First-principles data

Formula & Method & Theoretical VBM–CBM gap [eV] \\
\hline
rutile-type magnesium hydride & HSE06 & 4.85 \\